Calculated properties

gaseous IrF4I2 by PW6B95-D3(BJ)//ωB97X-D3(BJ) (remark: the doublet is spin-contaminated, so the true gap may be twice this; a species has a lower, rearranged form; strong spin-orbit coupling is left out) => doublet–quartet energy difference E(doublet) − E(quartet) 16.3 kJ/mol